{"compound": "W2SSe3", "space_group": "P3m1", "method": "r2SCAN+D3(BJ)", "theoretical largest energy gap near the Fermi level [eV]": 1.054, "theoretical energy gap between occupied and unoccupied states [eV]": 1.054}